Calculated properties

Formula; Symmetry; Functional; Remark; Mixing enthalpy with respect to P42/mnm TiS2 and P42/mnm VS2 [meV per atom]
Ti3VS8; Immm, No. 71; HSE06; doubtful: it includes the strain energy of another functional's geometry; -25.18
TiV3S8; Immm; MS-PBEl; doubtful: it includes the strain energy of another functional's geometry; 12.02